Relaxed structures from a DFT study of Al(CH3)2 adsorbed on Al/Ni-terminated NiAl(110) precovered with 2.4 dmap per nm²

They can include metastable forms and reference structures, such as a clean host or a free molecule. Learned potentials proposed many of the starting structures, and made any amorphous part.

A slab (Al57C22H54N4Ni56O4), relaxed in rev-vdW-DF2 with the first 56 atoms held:
197
Lattice="14.112 0 0 -4.704 11.6418 0 0 0 25" pbc="T T F"
Ni 0 0 6
Ni 7.056 0 6
Al 4.704 0.832 6
Al 11.76 0.832 6
Ni 2.352 1.663 6
Ni 9.408 1.663 6
Al 0 2.495 6
Al 7.056 2.495 6
Ni 4.704 3.326 6
Ni 11.76 3.326 6
Al 2.352 4.158 6
Al 9.408 4.158 6
Ni 0 4.989 6
Ni 7.056 4.989 6
Al -2.352 5.821 6
Al 4.704 5.821 6
Ni 2.352 6.652 6
Ni 9.408 6.652 6
Al 0 7.484 6
Al 7.056 7.484 6
Ni -2.352 8.316 6
Ni 4.704 8.316 6
Al 2.352 9.147 6
Al 9.408 9.147 6
Ni 0 9.979 6
Ni 7.056 9.979 6
Al -2.352 10.81 6
Al 4.704 10.81 6
Ni 3.528 0 8.037
Ni 10.584 0 8.037
Al 1.176 0.832 8.037
Al 8.232 0.832 8.037
Ni 5.88 1.663 8.037
Ni 12.936 1.663 8.037
Al 3.528 2.495 8.037
Al 10.584 2.495 8.037
Ni 1.176 3.326 8.037
Ni 8.232 3.326 8.037
Al -1.176 4.158 8.037
Al 5.88 4.158 8.037
Ni 3.528 4.989 8.037
Ni 10.584 4.989 8.037
Al 1.176 5.821 8.037
Al 8.232 5.821 8.037
Ni -1.176 6.652 8.037
Ni 5.88 6.652 8.037
Al 3.528 7.484 8.037
Al 10.584 7.484 8.037
Ni 1.176 8.316 8.037
Ni 8.232 8.316 8.037
Al -1.176 9.147 8.037
Al 5.88 9.147 8.037
Ni -3.528 9.979 8.037
Ni 3.528 9.979 8.037
Al 1.176 10.81 8.037
Al 8.232 10.81 8.037
Ni 7.026 0.006 10.023
Al 4.705 0.831 10.036
Ni 2.365 1.688 10
Ni 9.436 1.675 10.04
Al 7.068 2.493 10.034
Ni 4.692 3.336 10.035
Al 9.418 4.148 10.043
Ni 7.057 4.961 10.001
Al 11.745 5.819 10.049
Ni 2.366 6.651 10.038
Ni 9.409 6.667 10.031
Al 7.019 7.46 9.989
Al 2.365 9.156 10.012
Al 4.711 10.812 10.036
Al 11.752 0.838 10.065
Al 0.004 2.504 10.057
Ni 11.771 3.331 10.114
Al 2.353 4.178 10.059
Ni -0.019 4.981 10.07
Al 4.682 5.813 10.062
Al -0.004 7.494 10.078
Al 9.415 9.148 10.094
Ni 0.003 9.979 10.121
Ni 7.061 9.972 10.065
Al -2.346 10.819 10.068
Ni 9.39 11.623 10.103
Ni -2.346 8.336 10.187
Ni 4.702 8.316 10.18
Ni 5.881 1.676 11.927
Ni -1.237 6.598 11.941
Ni 5.934 6.567 11.913
Ni 8.075 8.223 11.877
Ni 1.284 8.385 11.926
Ni 3.469 10.043 11.905
Ni 3.567 0.046 11.958
Ni 12.942 1.675 11.95
Ni 8.259 3.305 11.966
Ni 1.179 3.37 11.966
Ni 10.58 4.957 11.958
Ni -3.422 9.939 11.995
Ni 5.856 11.62 11.982
Al 8.237 0.844 12.075
Al 1.214 0.898 12.114
Al 3.535 2.498 12.145
Al 5.882 4.129 12.119
Ni 3.517 4.974 12.088
Al 8.244 5.755 12.087
Al 1.173 5.883 12.13
Al 8.165 10.823 12.24
Al 3.536 7.467 12.307
Al 5.816 9.135 12.327
Al 10.599 2.473 12.446
Al 10.485 7.452 12.357
Al -1.098 9.136 12.416
Al 1.188 10.878 12.459
Al -1.164 4.151 12.59
O 9.396 10.449 13.55
O 4.691 8.176 13.703
O -1.016 8.834 14.175
H 6.051 6.226 14.319
O -1.191 4.268 14.363
H 6.659 1.506 14.487
Al 3.069 4.732 14.476
H 7.952 7.809 14.528
H 10.296 0.185 14.555
N 10.058 7.643 14.628
H 8.512 1.768 14.726
H 10.82 5.689 14.673
H 8.569 6.154 14.717
H 3.361 11.137 14.72
N 1.258 11.165 14.746
H 4.929 1.349 14.783
H 6.066 3.921 14.789
H 0.918 8.635 14.807
N 10.54 2.246 14.939
H 0.748 5.824 14.854
H -2.069 6.952 14.863
H -2.755 9.241 14.948
C 9.405 10.125 14.937
H 11.939 0.665 14.992
H 3.256 2.081 14.991
H 8.834 3.487 15.014
H 1.974 7.08 14.996
C 8.719 7.2 15.026
H 2.616 9.559 14.994
C 5.909 0.956 15.068
H -0.855 2.361 15.076
H 1.637 2.736 15.056
C 11.028 6.657 15.145
C 4.814 7.818 15.098
H -0.796 11.051 15.147
C 10.881 0.844 15.216
C 1.759 6.032 15.25
C -0.045 9.038 15.171
C 10.338 8.963 15.247
H 8.365 9.89 15.237
C 2.536 10.625 15.237
C 9.135 2.466 15.294
C 2.683 2.954 15.334
C 5.584 6.497 15.285
C -1.292 3.329 15.4
H -0.124 0.571 15.534
H 3.788 7.689 15.477
H 6.505 9.12 15.496
C 0.124 10.531 15.459
H -3.178 11.573 15.459
N 4.784 5.324 15.739
H 4.925 9.892 15.732
C -4.214 11.328 15.742
C 11.359 3.121 15.803
H 10.884 4.111 15.833
C 5.708 4.169 15.801
C 5.48 8.956 15.86
H 6.39 6.637 16.031
H 8.617 7.266 16.13
H 6.076 1.104 16.155
H 5.177 3.307 16.217
H 10.944 6.578 16.249
H 10.679 0.6 16.28
H 1.676 5.957 16.349
H -0.54 7.234 16.286
H 10.327 8.82 16.349
H 2.623 10.775 16.332
H 8.97 2.303 16.38
H 2.729 2.969 16.441
H 0.496 4.05 16.398
H 6.58 4.409 16.44
C -0.404 8.306 16.465
H 0.27 10.712 16.545
C -0.544 3.821 16.642
H 11.313 2.707 16.834
H -4.247 11.126 16.825
H -1.323 8.718 16.912
H 5.532 8.72 16.935
H -1.018 4.739 17.03
C 4.298 5.574 17.117
H 3.681 6.478 17.148
H 0.414 8.424 17.195
H -0.558 3.057 17.436
H 3.689 4.725 17.45
H 5.159 5.697 17.799

A slab (Al57C22H54N4Ni56O4), relaxed in rev-vdW-DF2 with the first 56 atoms held:
197
Lattice="14.112 0 0 -4.704 11.6418 0 0 0 25" pbc="T T F"
Ni 0 0 6
Ni 7.056 0 6
Al 4.704 0.832 6
Al 11.76 0.832 6
Ni 2.352 1.663 6
Ni 9.408 1.663 6
Al 0 2.495 6
Al 7.056 2.495 6
Ni 4.704 3.326 6
Ni 11.76 3.326 6
Al 2.352 4.158 6
Al 9.408 4.158 6
Ni 0 4.989 6
Ni 7.056 4.989 6
Al -2.352 5.821 6
Al 4.704 5.821 6
Ni 2.352 6.652 6
Ni 9.408 6.652 6
Al 0 7.484 6
Al 7.056 7.484 6
Ni -2.352 8.316 6
Ni 4.704 8.316 6
Al 2.352 9.147 6
Al 9.408 9.147 6
Ni 0 9.979 6
Ni 7.056 9.979 6
Al -2.352 10.81 6
Al 4.704 10.81 6
Ni 3.528 0 8.037
Ni 10.584 0 8.037
Al 1.176 0.832 8.037
Al 8.232 0.832 8.037
Ni 5.88 1.663 8.037
Ni 12.936 1.663 8.037
Al 3.528 2.495 8.037
Al 10.584 2.495 8.037
Ni 1.176 3.326 8.037
Ni 8.232 3.326 8.037
Al -1.176 4.158 8.037
Al 5.88 4.158 8.037
Ni 3.528 4.989 8.037
Ni 10.584 4.989 8.037
Al 1.176 5.821 8.037
Al 8.232 5.821 8.037
Ni -1.176 6.652 8.037
Ni 5.88 6.652 8.037
Al 3.528 7.484 8.037
Al 10.584 7.484 8.037
Ni 1.176 8.316 8.037
Ni 8.232 8.316 8.037
Al -1.176 9.147 8.037
Al 5.88 9.147 8.037
Ni -3.528 9.979 8.037
Ni 3.528 9.979 8.037
Al 1.176 10.81 8.037
Al 8.232 10.81 8.037
Al 4.7 0.807 10.048
Al 11.778 0.826 10.031
Ni 9.435 1.669 10.04
Al 0.01 2.486 10.05
Al 7.073 2.499 10.046
Al 9.408 4.16 10.031
Ni -0.011 4.972 10.003
Ni 7.049 5.003 10.019
Al 11.748 5.813 10.023
Ni 2.329 6.66 10.04
Ni 9.374 6.677 10.01
Al -0.022 7.469 10.043
Al 7.045 7.499 10.048
Ni -2.337 8.322 10.048
Ni 4.697 8.356 10.032
Ni 2.338 1.643 10.065
Ni 4.717 3.308 10.104
Ni 11.766 3.313 10.147
Al 2.374 4.165 10.096
Al 4.679 5.821 10.087
Al 2.352 9.168 10.096
Al 9.406 9.154 10.053
Ni 0.005 9.951 10.091
Ni 7.08 10 10.062
Al -2.349 10.796 10.062
Al 4.716 10.829 10.051
Ni -4.674 11.622 10.081
Ni 2.355 11.621 10.076
Ni 13.001 1.537 11.912
Ni 5.939 1.562 11.896
Ni 10.529 5.067 11.894
Ni -1.227 6.593 11.939
Ni 1.105 8.26 11.947
Ni 10.674 0.028 11.962
Ni 1.164 3.28 11.967
Ni 8.28 3.349 11.96
Ni 5.887 6.671 11.963
Ni 8.227 8.346 11.974
Ni -3.529 9.967 11.967
Ni -1.172 11.578 11.962
Ni 3.434 5.162 12.064
Al 1.078 5.782 12.13
Al 10.547 7.502 12.12
Al 3.511 7.59 12.114
Al 5.887 9.158 12.131
Ni 3.6 10.06 12.055
Al 8.297 0.87 12.151
Al 3.526 2.454 12.167
Al 5.918 4.165 12.161
Al 8.207 5.841 12.181
Al 10.636 2.517 12.32
Al -1.185 4.077 12.296
Al 1.163 10.752 12.444
Al -1.215 9.085 12.482
Al 1.235 0.811 12.617
Al 8.275 10.78 12.553
O 4.752 3.282 13.419
O 11.714 3.386 13.714
O 1.483 10.673 14.335
O 1.292 0.776 14.4
H 11.478 5.274 14.488
H -0.921 6.687 14.535
Al 3.349 10.754 14.471
H 6.01 11.148 14.466
H 9.417 3.708 14.638
H 5.576 5.839 14.708
H -2.637 7.158 14.736
H 7.671 1.767 14.801
N 3.489 5.503 14.798
H 2.239 7.178 14.837
H 4.585 7.284 14.85
N -1.27 8.761 14.753
H 7.004 8.926 14.763
H 11.642 0.941 14.934
H -0.481 1.687 14.944
C 4.707 3.333 14.867
H 2.595 3.635 14.931
C 11.468 4.247 14.877
H 0.78 8.395 14.866
H -3.274 9.29 14.86
N 8.03 10.774 14.94
H 5.466 1.347 15.021
H 9.38 1.379 14.96
H 7.655 4.908 15.044
H 1.398 5.611 14.988
H 3.679 1.46 15.124
C -1.61 7.366 15.062
H 8.728 8.777 15.128
H -2.199 10.661 15.085
H -0.341 11.116 15.118
C 8.371 0.992 15.153
H 5.646 3.808 15.195
C 4.68 6.248 15.192
C 6.779 11.52 15.158
H -0.532 4.096 15.337
C 3.504 4.141 15.303
C 2.295 6.178 15.286
C 7.826 9.367 15.343
C -2.329 9.6 15.328
C 0.3 1.024 15.368
C 4.63 1.933 15.42
C 0.04 9.015 15.391
C 0.508 10.467 15.373
C 10.071 4.03 15.465
H 5.008 9.128 15.742
C 9.056 11.364 15.838
C -1.502 4.023 15.854
C 4.012 9.551 15.925
N 9.478 5.256 16.011
H -4.267 10.625 16
C 8.028 5.14 16.054
H 10.077 3.209 16.22
H -1.544 7.203 16.156
H 3.341 8.708 16.15
H 6.43 11.4 16.202
H 8.268 0.924 16.254
H 1.382 2.661 16.298
H 12.533 3.024 16.305
H 4.815 6.25 16.298
H 3.471 4.136 16.419
H 7.587 6.096 16.378
H 2.303 6.277 16.395
H -0.026 8.66 16.44
H 7.582 9.307 16.422
H -2.387 9.452 16.427
H 4.692 1.954 16.519
C 0.936 1.701 16.584
H 6.243 0.178 16.746
H -1.512 4.761 16.668
H 7.678 4.34 16.75
H 4.09 10.162 16.842
C 1.038 10.847 16.754
H 8.568 11.53 16.82
H 1.737 1.062 16.991
H 1.741 10.093 17.133
C 9.985 5.627 17.323
H 11.057 5.852 17.286
H 0.201 1.886 17.381
H 0.189 10.902 17.454
H 9.466 6.534 17.668
H 9.825 4.827 18.084

A slab (Al57C22H54N4Ni56O4), relaxed in rev-vdW-DF2 with the first 56 atoms held:
197
Lattice="14.112 0 0 -4.704 11.6418 0 0 0 25" pbc="T T F"
Ni 0 0 6
Ni 7.056 0 6
Al 4.704 0.832 6
Al 11.76 0.832 6
Ni 2.352 1.663 6
Ni 9.408 1.663 6
Al 0 2.495 6
Al 7.056 2.495 6
Ni 4.704 3.326 6
Ni 11.76 3.326 6
Al 2.352 4.158 6
Al 9.408 4.158 6
Ni 0 4.989 6
Ni 7.056 4.989 6
Al -2.352 5.821 6
Al 4.704 5.821 6
Ni 2.352 6.652 6
Ni 9.408 6.652 6
Al 0 7.484 6
Al 7.056 7.484 6
Ni -2.352 8.316 6
Ni 4.704 8.316 6
Al 2.352 9.147 6
Al 9.408 9.147 6
Ni 0 9.979 6
Ni 7.056 9.979 6
Al -2.352 10.81 6
Al 4.704 10.81 6
Ni 3.528 0 8.037
Ni 10.584 0 8.037
Al 1.176 0.832 8.037
Al 8.232 0.832 8.037
Ni 5.88 1.663 8.037
Ni 12.936 1.663 8.037
Al 3.528 2.495 8.037
Al 10.584 2.495 8.037
Ni 1.176 3.326 8.037
Ni 8.232 3.326 8.037
Al -1.176 4.158 8.037
Al 5.88 4.158 8.037
Ni 3.528 4.989 8.037
Ni 10.584 4.989 8.037
Al 1.176 5.821 8.037
Al 8.232 5.821 8.037
Ni -1.176 6.652 8.037
Ni 5.88 6.652 8.037
Al 3.528 7.484 8.037
Al 10.584 7.484 8.037
Ni 1.176 8.316 8.037
Ni 8.232 8.316 8.037
Al -1.176 9.147 8.037
Al 5.88 9.147 8.037
Ni -3.528 9.979 8.037
Ni 3.528 9.979 8.037
Al 1.176 10.81 8.037
Al 8.232 10.81 8.037
Al 4.698 0.812 10.042
Al 11.78 0.823 10.037
Ni 9.429 1.667 10.037
Al 7.063 2.495 10.032
Al 9.412 4.158 10.047
Ni -0.015 4.979 10.004
Ni 7.047 4.999 10.016
Al 11.747 5.811 10.043
Ni 2.33 6.662 10.037
Ni 9.393 6.651 10.043
Al -0.014 7.481 10.034
Al 7.051 7.494 10.047
Ni -2.333 8.325 10.046
Ni 4.698 8.352 10.033
Ni 2.336 1.645 10.068
Al 0.009 2.484 10.053
Ni 4.711 3.313 10.106
Ni 11.766 3.316 10.13
Al 2.367 4.165 10.094
Al 4.677 5.821 10.086
Al 9.409 9.148 10.052
Al 2.356 9.17 10.092
Ni 0.007 9.96 10.089
Ni 7.082 9.997 10.061
Al -2.349 10.8 10.062
Al 4.716 10.826 10.051
Ni -4.677 11.627 10.092
Ni 2.354 11.619 10.069
Ni 5.931 1.569 11.89
Ni 12.98 1.575 11.933
Ni 8.235 3.33 11.943
Ni -1.199 6.641 11.93
Ni 1.115 8.282 11.948
Ni 10.667 0.009 11.967
Ni 1.161 3.286 11.974
Ni 10.526 5.06 11.955
Ni 5.877 6.67 11.962
Ni 8.229 8.347 11.972
Ni -3.525 9.976 11.966
Ni -1.165 11.594 11.962
Al 8.283 0.866 12.144
Ni 3.421 5.155 12.058
Al 1.084 5.801 12.127
Al 10.556 7.514 12.124
Al 3.509 7.587 12.117
Al 5.886 9.148 12.13
Ni 3.597 10.059 12.058
Al 3.525 2.461 12.175
Al -1.167 4.113 12.25
Al 5.905 4.17 12.166
Al 8.19 5.843 12.165
Al 10.611 2.474 12.25
Al -1.204 9.115 12.485
Al 1.169 10.77 12.455
Al 8.276 10.787 12.53
Al 1.23 0.819 12.613
O 4.729 3.316 13.428
O 11.456 3.729 13.533
O 1.504 10.725 14.345
O 1.296 0.769 14.399
H 9.195 3.985 14.499
H -0.875 6.734 14.511
Al 3.372 10.778 14.475
H 6.011 11.018 14.484
H 11.511 5.38 14.716
H 5.453 5.914 14.7
H -2.589 7.208 14.726
H 7.716 1.785 14.841
N 3.389 5.486 14.812
H 2.066 7.098 14.841
N -1.229 8.805 14.761
H 7.067 8.849 14.756
H 11.599 0.846 14.908
H 9.432 1.406 14.922
H -0.518 1.625 14.868
C 4.697 3.37 14.875
H 2.579 3.581 14.948
C 11.287 4.321 14.868
H 4.401 7.313 14.853
H 0.822 8.453 14.888
H -3.238 9.319 14.858
N 8.046 10.722 14.936
H 5.517 1.405 15.024
H 7.478 5.305 15.004
H 1.296 5.497 15.009
C -1.56 7.406 15.053
H 8.797 8.742 15.109
H -2.174 10.694 15.105
H -0.316 11.165 15.138
C 8.434 1.012 15.161
H 3.73 1.473 15.16
H 5.62 3.883 15.194
C 4.546 6.283 15.196
C 6.776 11.427 15.159
C 0.274 1.009 15.337
C 3.465 4.128 15.317
C 2.167 6.107 15.3
C 7.882 9.309 15.332
C -2.298 9.63 15.337
C 4.674 1.971 15.435
H -0.797 3.791 15.414
C 9.837 4.243 15.359
C 0.074 9.067 15.408
C 0.536 10.519 15.389
H 4.99 9.103 15.745
C 12.296 3.713 15.821
C 9.059 11.342 15.829
N 9.358 5.524 15.89
C 4.007 9.557 15.927
H 12.07 2.654 16.011
C 7.909 5.511 15.996
H -4.25 10.622 16.002
H 9.717 3.429 16.111
H -1.49 7.226 16.145
H 1.267 2.717 16.239
H 3.31 8.735 16.152
H 6.444 11.32 16.21
H 8.378 0.939 16.266
H 4.693 6.293 16.3
H 7.547 6.493 16.335
H 3.435 4.12 16.434
H 2.174 6.217 16.408
H 7.648 9.238 16.414
H -2.362 9.471 16.433
C 0.849 1.751 16.545
H 4.754 2.001 16.533
H 0.002 8.712 16.456
H 7.536 4.737 16.71
H 6.291 0.226 16.751
H 12.269 4.235 16.79
H 4.102 10.166 16.844
C 1.073 10.902 16.767
H 8.567 11.511 16.81
H 1.661 1.157 16.997
H 11.04 5.962 17.092
C 9.95 5.865 17.174
H 1.767 10.142 17.15
H 0.082 1.934 17.314
H 9.551 6.834 17.514
H 0.226 10.972 17.469
H 9.728 5.103 17.959

A slab (Al57C22H54N4Ni56O4), relaxed in rev-vdW-DF2 with the first 56 atoms held:
197
Lattice="14.112 0 0 -4.704 11.6418 0 0 0 25" pbc="T T F"
Ni 0 0 6
Ni 7.056 0 6
Al 4.704 0.832 6
Al 11.76 0.832 6
Ni 2.352 1.663 6
Ni 9.408 1.663 6
Al 0 2.495 6
Al 7.056 2.495 6
Ni 4.704 3.326 6
Ni 11.76 3.326 6
Al 2.352 4.158 6
Al 9.408 4.158 6
Ni 0 4.989 6
Ni 7.056 4.989 6
Al -2.352 5.821 6
Al 4.704 5.821 6
Ni 2.352 6.652 6
Ni 9.408 6.652 6
Al 0 7.484 6
Al 7.056 7.484 6
Ni -2.352 8.316 6
Ni 4.704 8.316 6
Al 2.352 9.147 6
Al 9.408 9.147 6
Ni 0 9.979 6
Ni 7.056 9.979 6
Al -2.352 10.81 6
Al 4.704 10.81 6
Ni 3.528 0 8.037
Ni 10.584 0 8.037
Al 1.176 0.832 8.037
Al 8.232 0.832 8.037
Ni 5.88 1.663 8.037
Ni 12.936 1.663 8.037
Al 3.528 2.495 8.037
Al 10.584 2.495 8.037
Ni 1.176 3.326 8.037
Ni 8.232 3.326 8.037
Al -1.176 4.158 8.037
Al 5.88 4.158 8.037
Ni 3.528 4.989 8.037
Ni 10.584 4.989 8.037
Al 1.176 5.821 8.037
Al 8.232 5.821 8.037
Ni -1.176 6.652 8.037
Ni 5.88 6.652 8.037
Al 3.528 7.484 8.037
Al 10.584 7.484 8.037
Ni 1.176 8.316 8.037
Ni 8.232 8.316 8.037
Al -1.176 9.147 8.037
Al 5.88 9.147 8.037
Ni -3.528 9.979 8.037
Ni 3.528 9.979 8.037
Al 1.176 10.81 8.037
Al 8.232 10.81 8.037
Ni 2.348 1.63 10.045
Ni 9.385 1.674 10.025
Al 0.011 2.5 10.04
Al 7.043 2.461 10.027
Ni -0.018 4.981 10.043
Ni 9.424 6.667 10.042
Ni -2.334 8.322 10.026
Al -2.338 10.802 10.03
Al 4.673 10.801 10.049
Ni -4.683 11.63 10.023
Al 4.692 0.813 10.06
Al 11.766 0.845 10.059
Ni 4.695 3.33 10.079
Ni 11.792 3.343 10.131
Al 2.33 4.142 10.052
Al 9.436 4.168 10.069
Ni 7.031 4.983 10.069
Al -2.342 5.824 10.062
Al 4.703 5.814 10.084
Ni 2.385 6.657 10.081
Al 0.017 7.479 10.056
Al 7.077 7.507 10.058
Ni 4.693 8.295 10.091
Al 2.358 9.151 10.066
Al 9.405 9.15 10.073
Ni 0.016 9.983 10.058
Ni 7.047 10 10.112
Ni 2.32 11.629 10.073
Ni 10.515 0.015 11.927
Ni 13.019 1.688 11.945
Ni 8.209 3.282 11.919
Ni -3.479 9.998 11.947
Ni 5.853 1.605 11.969
Ni 1.13 3.298 12
Ni 3.406 4.951 11.976
Ni 10.619 5.084 12
Ni -1.155 6.615 11.985
Ni 5.942 6.771 11.963
Ni 8.315 8.253 12.024
Ni 1.204 8.357 11.981
Ni 3.476 9.993 12.022
Ni -1.193 11.584 12.02
Al 3.487 2.422 12.145
Al 10.574 2.422 12.129
Al 5.946 4.016 12.134
Al 1.157 5.823 12.108
Al 8.27 5.804 12.103
Al -1.141 9.115 12.146
Al 1.183 0.819 12.196
Al 8.206 0.826 12.215
Al 10.652 7.503 12.169
Al 5.882 9.199 12.206
Al 8.238 10.879 12.164
Al 3.522 7.525 12.376
Al -1.125 4.166 12.702
Al 1.164 10.82 12.671
O 5.109 5.124 13.317
O 11.232 3.535 13.488
O 7.538 9.743 13.517
O 0.693 11.075 14.53
Al -1.207 11.214 14.466
C 4.947 5.006 14.728
H 2.868 5.365 14.719
N 3.709 7.264 14.658
H 5.765 7.761 14.683
H 1.593 7.37 14.754
H 9.153 8.053 14.775
H 8.945 10.562 14.771
H 8.892 2.971 14.868
C 11.002 3.471 14.918
H 4.623 3.964 14.949
N -0.838 4.382 14.942
H 9.25 4.721 14.906
H 0.954 5.445 14.91
H -0.512 6.466 14.917
H 2.437 8.909 14.857
H 4.649 9.12 14.933
H -3.059 9.462 14.904
C 8.053 9.914 14.878
H 0.837 3.114 14.968
H 6.796 6.119 15.044
H -1.526 8.604 15.031
C 3.756 5.862 15.142
H 6.202 11.009 15.094
H -0.71 2.26 15.167
H 11.303 2.457 15.231
H 6.931 4.371 15.22
H 11.544 5.516 15.24
C 2.471 7.866 15.182
C 4.833 8.063 15.174
H 3.292 2.082 15.332
C 9.562 3.736 15.289
C -0.052 5.556 15.33
C -2.025 9.559 15.271
H 6.329 1.556 15.435
C -0.154 3.169 15.437
C 6.279 5.23 15.428
H 1.776 1.172 15.494
C 11.922 4.515 15.51
C 8.48 8.582 15.467
H 2.506 10.755 15.459
C 2.872 1.097 15.595
H 7.612 7.943 15.673
C 7.019 10.656 15.746
C 1.486 11.076 15.744
H 3.668 5.855 16.248
H 0.521 9.19 16.219
C 6.299 0.866 16.296
H 2.454 7.801 16.286
H 4.925 7.947 16.272
N 12.259 0.185 16.445
H 9.462 3.726 16.385
H 0.024 5.63 16.433
H 9.013 8.744 16.417
H -2.064 9.648 16.374
H -0.043 3.219 16.538
H 6.15 5.325 16.518
H 6.576 9.941 16.484
H 10.308 0.97 16.65
H 11.954 4.435 16.615
H 3.079 0.91 16.666
C 0.844 10.102 16.734
H 9.543 11.131 16.686
H 5.373 1.095 16.871
H 7.16 3.2 16.962
N 7.493 1.133 17.116
H -0.048 10.558 17.188
C 11.206 0.779 17.257
C 8.707 11.517 17.284
H 1.525 9.821 17.546
H 11.556 1.729 17.692
C 7.352 2.444 17.732
H 3.354 10.826 17.713
H 13.754 0.795 17.78
H 10.909 0.109 18.098
H 8.461 10.77 18.075
C 7.773 0.149 18.153
H 8.276 2.712 18.266
H 6.509 2.477 18.462
H 8.626 0.502 18.749
H 2.213 11.632 18.849

A slab (Al56C20H48N4Ni56O4), relaxed in rev-vdW-DF2 with the first 56 atoms held:
188
Lattice="14.112 0 0 -4.704 11.6418 0 0 0 25" pbc="T T F"
Ni 0 0 6
Ni 7.056 0 6
Al 4.704 0.832 6
Al 11.76 0.832 6
Ni 2.352 1.663 6
Ni 9.408 1.663 6
Al 0 2.495 6
Al 7.056 2.495 6
Ni 4.704 3.326 6
Ni 11.76 3.326 6
Al 2.352 4.158 6
Al 9.408 4.158 6
Ni 0 4.989 6
Ni 7.056 4.989 6
Al -2.352 5.821 6
Al 4.704 5.821 6
Ni 2.352 6.652 6
Ni 9.408 6.652 6
Al 0 7.484 6
Al 7.056 7.484 6
Ni -2.352 8.316 6
Ni 4.704 8.316 6
Al 2.352 9.147 6
Al 9.408 9.147 6
Ni 0 9.979 6
Ni 7.056 9.979 6
Al -2.352 10.81 6
Al 4.704 10.81 6
Ni 3.528 0 8.037
Ni 10.584 0 8.037
Al 1.176 0.832 8.037
Al 8.232 0.832 8.037
Ni 5.88 1.663 8.037
Ni 12.936 1.663 8.037
Al 3.528 2.495 8.037
Al 10.584 2.495 8.037
Ni 1.176 3.326 8.037
Ni 8.232 3.326 8.037
Al -1.176 4.158 8.037
Al 5.88 4.158 8.037
Ni 3.528 4.989 8.037
Ni 10.584 4.989 8.037
Al 1.176 5.821 8.037
Al 8.232 5.821 8.037
Ni -1.176 6.652 8.037
Ni 5.88 6.652 8.037
Al 3.528 7.484 8.037
Al 10.584 7.484 8.037
Ni 1.176 8.316 8.037
Ni 8.232 8.316 8.037
Al -1.176 9.147 8.037
Al 5.88 9.147 8.037
Ni -3.528 9.979 8.037
Ni 3.528 9.979 8.037
Al 1.176 10.81 8.037
Al 8.232 10.81 8.037
Al 4.689 0.815 10.05
Ni 2.331 1.658 10.021
Ni 9.381 1.675 10.026
Al 0.006 2.499 10.034
Al 7.035 2.463 10.033
Ni -0.02 4.972 10.032
Ni 9.448 6.636 10.02
Al 7.085 7.495 10.029
Ni -2.329 8.315 10.029
Al 2.373 9.148 10.05
Al 9.419 9.143 10.048
Al 4.692 10.801 10.048
Ni -4.693 11.636 10.01
Al 11.76 0.836 10.068
Ni 4.694 3.334 10.085
Ni 11.787 3.342 10.137
Al 2.329 4.141 10.056
Al 9.43 4.158 10.07
Ni 7.034 4.98 10.076
Al -2.335 5.821 10.059
Al 4.714 5.82 10.098
Ni 2.393 6.633 10.055
Al 0.009 7.466 10.051
Ni 4.712 8.299 10.084
Ni 7.058 9.993 10.139
Al -2.336 10.803 10.05
Ni 2.336 11.634 10.051
Ni 0.016 9.965 10.178
Ni 10.496 0.03 11.949
Ni 13.009 1.692 11.932
Ni 8.196 3.28 11.924
Ni 1.257 8.256 11.914
Ni 8.305 8.25 11.939
Ni -3.5 9.97 11.95
Ni 3.495 0.025 11.963
Ni 5.83 1.596 11.979
Ni 1.116 3.29 12.002
Ni 3.413 4.958 11.976
Ni 10.621 5.084 11.985
Ni -1.159 6.597 11.995
Ni 5.995 6.794 11.964
Ni 3.53 9.975 12.001
Al 10.562 2.437 12.14
Al 3.47 2.452 12.149
Al 1.15 5.79 12.106
Al 8.278 5.81 12.115
Al 1.162 0.81 12.199
Al 8.185 0.816 12.209
Al 5.935 4.036 12.158
Al 10.639 7.507 12.19
Al 8.278 10.845 12.186
Al -1.153 9.074 12.262
Al 5.941 9.2 12.267
Al 3.569 7.515 12.354
Al 1.176 10.758 12.401
Al -1.138 4.151 12.707
O 5.094 5.113 13.374
O 11.21 3.548 13.513
O 7.256 10.192 13.628
O -0.249 10.053 13.659
N 3.668 7.305 14.649
H 1.554 7.476 14.629
H 5.999 1.917 14.716
H 8.809 3.226 14.729
H 2.8 5.423 14.66
C 4.862 5.01 14.773
H 5.736 7.734 14.754
H 2.434 9.001 14.825
H 4.166 0.599 14.939
C 10.941 3.53 14.936
H 9.288 4.924 14.93
H 9.193 8.881 14.875
H 4.649 9.132 14.922
H -2.623 10.577 14.936
H 8.441 11.252 14.929
H 0.76 2.982 15.025
H 4.488 3.982 14.986
N -0.851 4.336 14.989
H 0.98 5.34 14.971
H -0.451 6.402 14.979
H -2.264 8.84 15.001
C 7.694 10.434 14.989
C 3.673 5.901 15.131
C 2.421 7.942 15.118
C -0.505 10.116 15.085
H -0.838 2.218 15.178
H 6.725 6.069 15.221
C 4.793 8.078 15.196
H 5.709 11.244 15.167
H 11.167 2.507 15.29
C 9.506 3.895 15.257
H 11.583 5.545 15.252
H 6.799 4.311 15.391
C -0.022 5.476 15.39
C -1.965 9.823 15.396
C -0.237 3.086 15.479
C 11.908 4.529 15.535
C 8.367 9.181 15.537
N 6.054 0.033 15.64
C 6.413 1.441 15.619
H 7.508 1.541 15.573
C 6.16 5.189 15.555
H 7.652 8.346 15.585
H 0.123 9.334 15.554
C -0.096 11.487 15.614
C 6.525 10.95 15.848
H 3.532 5.893 16.232
H 2.338 7.85 16.22
H 9.331 3.817 16.343
H 4.833 7.987 16.3
H 6.049 1.98 16.526
H 0.051 5.541 16.494
H -2.119 9.822 16.488
H 6.144 10.129 16.503
H 9.58 1.164 16.649
H -0.153 3.109 16.584
H 11.917 4.455 16.642
H 5.96 5.273 16.636
H 8.76 9.353 16.551
H -0.54 11.641 16.627
N 11.565 0.48 16.661
H 3.06 11.017 16.672
C 1.966 11.023 16.786
H 1.627 9.983 16.874
H 8.872 11.621 17.067
C 10.381 0.943 17.369
C 12.649 0.232 17.6
H 1.715 11.544 17.74
H 10.613 1.862 17.928
H 9.995 0.188 18.093
H 12.836 1.142 18.188
H 7.712 11.046 18.31
